Calculated properties

At the DFT (r2SCAN) level, SrBiBS4 (C2/m) shows a shortest B–neighbor distance in the first coordination shell of 1.797 Å and a distance from boron to the furthest atom in its first coordination sphere of 1.801 Å. At the DFT-PBEsol level, CuBOSe (Cc, #9) shows a shortest B–neighbor distance in the first coordination shell of 1.398 Å and a distance from boron to the furthest atom in its first coordination sphere of 1.403 Å. At the hybrid DFT (HSE06) level, GaAl2B2N5 (Cm) shows a shortest B–neighbor distance in the first coordination shell of 1.563 Å and a distance from boron to the furthest atom in its first coordination sphere of 1.694 Å.